Simulation summary

At the HSE level, LaTi₆O₁₂ [C2/m] shows a theoretical band gap E_g of 1.30 eV.